Ca3MgLa2Pt4 (C222) by revTPSS (remark: doubtful: it includes the strain energy of another functional's geometry) → energy of mixing from Mg2LaPt2 and Ca2LaPt2 in the I4/mmm structure 5.850 meV/atom
SrPtTeO6 (P312), (11-20) surface, 10.5 Å film by HSE → ionization energy 6.84 eV
AlIn4P5(100) slab (I-4m2, No. 119), 8.2 Å thick layer by HSE → mean distance to the nearest neighbour 2.471 Å, distance between the film's outermost nuclei 6.837 Å, shortest distance between two atoms 2.335 Å
CuGaHg2S2Te2 (C2, No. 5) by SevenNet-0 (machine-learned potential) → shear modulus (Hill average) 12.33 GPa, Young's modulus (Hill average) 33.83 GPa, highest zone-centre vibration of the computed cell 276.9 cm⁻¹, energy of mixing from CuHg2GaS4 and CuHg2GaTe4 in the I-42m structure 19.22 meV/atom, Poisson's ratio (Hill average) 0.372, longitudinal speed of sound in a polycrystal 3.062 km/s
BiIn3S6(010) slab (P2_1/m, No. 11), 3.9 Å thick layer by HSE → calculated band gap 2.84 eV
CaNi4Sn2 (I4/mcm, No. 140), iron atom occupying a nickel lattice site, 1-in-16 replacement by HSE03 (remark: doubtful) → net spin moment of the cell 5.444 μB
AlBGaN3 (Cmc2_1, No. 36), neutral aluminum on the boron site, 24-atom host supercell, chemical potentials taken from the elemental phases by r²SCAN → formation energy -1.14 eV
Ga4Rh (P-42_1c, No. 114) by PET-OMat-S (machine-learned potential) → volume 16.8 Å³/atom
AgIr2Mg6 (P-3m1, No. 164) by GGA-PBEsol → volume 16.9 Å³/atom
ZrS2I2 (P-1), sheet, 1 layer by rVV10 → formation energy -1.15 eV/atom
Cd5SeTe4(100) slab (I-4m2, No. 119), 4.5 Å thick layer by r²SCAN → ionization energy 5.63 eV
Ag2GeK2Se4(010) slab (Fddd, No. 70), 10.2 Å thick layer by HSE → calculated smallest direct gap 2.444 eV